Task: estimate the DFT-PBE result for monoclinic Ge2STe (space group Cm) (remark: doubtful).
Answer: orientationally averaged effective hole mass (harmonic average) 0.220 m_0

Task: estimate the DFT (LDA) result for orthorhombic Cs2LiSbBr6 (space group Amm2).
Answer: orientationally averaged effective hole mass (harmonic average) 1.503 m_0